First-principles data

Formula & Space group & System & Method & Remark & Electron work function [eV] \\
\hline
orthorhombic Ag$_{3}$InSn$_{2}$ & Cmcm, no. 63 & (010) slab, slab thickness = 12.8 Å & HSE06 hybrid DFT & - & 4.27 \\
orthorhombic UBC & Cmcm, no. 63 & (100) slab, slab thickness = 7.2 Å & HSE06 hybrid DFT & - & 3.32 \\
AgBrCl & - & isolated sheet & r2SCAN meta-GGA & - & 6.76 \\
Cr$_{2}$O$_{3}$ & - & film with its surfaces parallel to the (010) planes, thickness of about 8 Å, with substitution of the outermost Cr by Mn & GGA-PBEsol & - & 4.27 \\
trigonal LaAg$_{3}$Sb$_{2}$ & P$\bar{3}$m1, no. 164 & (10$\bar{1}$0) slab, slab thickness = 12.0 Å & GGA-PBEsol & doubtful & 4.24 \\
hexagonal ScAu$_{5}$ & P$\bar{6}$2m, no. 189 & (10$\bar{1}$0) slab, slab thickness = 8.6 Å & HSE06 hybrid DFT & - & 4.64 \\
hexagonal Sc$_{3}$Ga$_{4}$Ge$_{2}$ & P$\bar{6}$2m, no. 189 & (10$\bar{1}$0) slab, slab thickness = 5.9 Å & DFT-LDA & - & 3.65 \\
IrRh2 & I41/amd & (001) surface, 5.7 Å film & optB88-vdW & - & 5.10 \\
tetragonal TaNb$_{2}$Al & P4/mmm, no. 123 & (110) slab, slab thickness = 7.2 Å & optPBE-vdW & - & 4.86 \\
Ru$_{4}$Ir$_{4}$Co & - & film with its surfaces parallel to the (100) planes, around 8 Å in thickness, indices relative to the ordered structure's axes & GGA-PBEsol & - & 4.73 \\
tetragonal TiCu$_{4}$ & I4/m, no. 87 & (100) slab, slab thickness = 11.6 Å & DFT-LDA & - & 4.80 \\
WIr$_{2}$Al & - & film with its surfaces parallel to the (110) planes, thickness of about 10 Å, with substitution of the outermost Al by Cu & HSE06 hybrid DFT & doubtful & 4.96 \\
Mg8LaSb6 & R-3 & (10-11) surface, 13.3 Å film & r2SCAN meta-GGA & - & 3.84 \\
monoclinic Ca$_{2}$Ga$_{3}$Al & Cm, no. 8 & (010) slab, slab thickness = 9.0 Å & OFR2 & - & 3.71 \\
MgLaIrGe$_{2}$ & - & film with its surfaces parallel to the (100) planes, thickness of about 12 Å, with substitution of the outermost La by Sc & HSE06 hybrid DFT & - & 3.87 \\
Nb5Al & Cmmm & (010) surface, 13.6 Å film & HSEsol & - & 4.96 \\
orthorhombic MoReSe$_{4}$ & Pmmn, no. 59 & isolated sheet, layer number N = 1 & r²SCAN+D3(BJ) & - & 4.45 \\
tetragonal VHfTaC$_{3}$ & I4mm, no. 107 & (100) slab, slab thickness = 6.3 Å & r²SCAN+rVV10 & - & 4.12 \\
tetragonal LuCu$_{2}$Si$_{2}$ & I4/mmm, no. 139 & (100) slab, slab thickness = 7.7 Å & GGA-PBEsol & - & 4.36 \\
rhombohedral VMoMnFeAl & R3m, no. 160 & (11$\bar{2}$0) slab, slab thickness = 6.1 Å & HISS & - & 4.75 \\
tetragonal Nb$_{5}$Mo & P4/mmm, no. 123 & (110) slab, slab thickness = 4.6 Å & HISS & - & 4.54 \\
Mg3Y3Pd2Au & P-62m & (10-10) surface, 12.9 Å film & r2SCAN meta-GGA & - & 3.22 \\
tetragonal Sc$_{5}$SiTe$_{4}$ & I4/m, no. 87 & (100) slab, slab thickness = 18.2 Å & HSE06 hybrid DFT & - & 3.09 \\
trigonal CaScCu$_{2}$Ga$_{2}$ & P$\bar{3}$m1, no. 164 & (11$\bar{2}$0) slab, slab thickness = 4.3 Å & HSE06 hybrid DFT & doubtful & 3.66 \\
orthorhombic TaPt & Cmcm, no. 63 & (001) slab, slab thickness = 13.4 Å & GGA-PBEsol & - & 5.02 \\
SrIrIn2Ga2 & Pmma & (001) surface, 21.8 Å film & r2SCAN meta-GGA & - & 3.07 \\
orthorhombic YRhGa & Pnma, no. 62 & (010) slab, slab thickness = 4.3 Å & SG4 & - & 3.45 \\
monoclinic SnSeTe & C2/m, no. 12 & (110) slab, slab thickness = 15.1 Å & GGA-PBEsol & - & 4.70 \\
hexagonal CaMgIn & P$\bar{6}$2m, no. 189 & (10$\bar{1}$0) slab, slab thickness = 20.7 Å & r²SCAN+SOC & - & 3.15 \\
Ti6In2N & - & (111) film, about 10 Å thick (on the ordered crystal's own axes), with Fe for the outermost In & DFT-LDA & doubtful & 4.50 \\
PtPd5Ag4 & P4/mmm & (110) surface, 7.9 Å film & HSE06 hybrid DFT & - & 4.82 \\
trigonal IrRhPd & P$\bar{3}$m1, no. 164 & (10$\bar{1}$0) slab, slab thickness = 9.4 Å & HSE06 hybrid DFT & - & 5.07 \\